Computed values

compound & space group & system & functional & result \\
\hline
2H-AlN & - & Mg$_{Al}$–Ga$_{Al}$ pair, charge 0, spin 1/2, about Cs symmetry, nucleus: N with 3 Al at 1.84 to 1.88 Å and 1 Mg at 1.99 Å, 3.31 Å from the atom with the most spin, mean of 2 alike & PBEsol on HSE06 geometries & ¹⁴N isotropic hyperfine coupling constant 0.97 MHz; ¹⁴N dipolar HFCC A$_{dip}$ (A∥ = A$_{iso}$ + 2A_dip) 2.59 MHz; Voronoi atomic spin population ρ 0.052 electrons \\
wurtzite GaN & P6$_3$mc, hexagonal & Mo$_{i}$, charge +1, spin 1/2, about C3v symmetry, nucleus: N with 4 Ga at 1.93 to 2.07 Å and 1 Mo at 2.36 Å, 2.36 Å from the atom with the most spin, mean of 3 alike & PBEsol on HSE06 geometries & ¹⁴N isotropic hyperfine coupling constant -2.28 MHz; ¹⁴N dipolar HFCC A$_{dip}$ (A∥ = A$_{iso}$ + 2A_dip) 0.52 MHz; e²Qq/h (¹⁴N) 0.60 MHz; Voronoi atomic spin population ρ 0.011 electrons \\
hexagonal BN & - & Vac$_{N}$–Mg$_{B}$ pair, at the measured lattice, charge -1, spin 1/2, about Cs symmetry, nucleus: N with 3 B at 1.44 to 1.45 Å, 3.28 Å from the atom with the most spin, mean of 2 alike & PBEsol on HSE06 geometries & ¹⁴N isotropic hyperfine coupling constant 1.45 MHz; ¹⁴N dipolar HFCC A$_{dip}$ (A∥ = A$_{iso}$ + 2A_dip) 0.37 MHz; e²Qq/h (¹⁴N) 0.11 MHz; Voronoi atomic spin population ρ 0.009 electrons \\